DFT results

[r²SCAN+rVV10] K2MoO2S2 (potassium dithiomolybdate) in #15: phonon free energy F_ph(50 K) = 46 meV/atom, phonon free energy F_ph(100 K) = 42 meV/atom, phonon free energy F_ph(200 K) = 24 meV/atom, phonon free energy F_ph(298 K) = -3 meV/atom, phonon free energy F_ph(600 K) = -127 meV/atom, phonon free energy F_ph(1000 K) = -349 meV/atom
[r2SCAN meta-GGA] half-Heusler YAuSn: phonon free energy F_ph(50 K) = 22 meV/atom, phonon free energy F_ph(100 K) = 16 meV/atom, phonon free energy F_ph(200 K) = -9 meV/atom, phonon free energy F_ph(298 K) = -46 meV/atom, phonon free energy F_ph(600 K) = -203 meV/atom, phonon free energy F_ph(1000 K) = -471 meV/atom